First-principles data

* Ba2ZnO2Cl2 in C2/m: r2SCAN+D3(BJ)-ATM (remark: without LO-TO splitting) top optical phonon 715 cm-1
* GeSiC in Cm: r2SCAN (remark: without LO-TO splitting) top optical phonon 928 cm-1
* ZrSnO4 in Cmmm: G0W0+BSE refractive index at 589 nm with excitons 2.039
* Heusler MnPd2In, +1.5% (001) biaxial strain, out-of-plane dimension fixed: MACE-MPA-0 (machine-learned potential) lowest optical phonon at the zone centre (negative if imaginary) 101.1 cm⁻¹
* MgRhCu2 in P4/mmm: TM density of states within about 0.2 eV of the Fermi level 0.545 states/eV per atom, mean Fermi velocity 4.518 10⁵ m/s
* Hg2Zn2S3Se in P3m1: r2SCAN energy of formation -0.6 eV/atom
* ordered Sn0.1Si0.9 in Imm2: CAM-B3LYP calculated band gap 3.7 eV
* Ta3P5 in Cmcm, -1.5% isotropic strain within the (010) plane: PBEsol calculated band gap 0.0 eV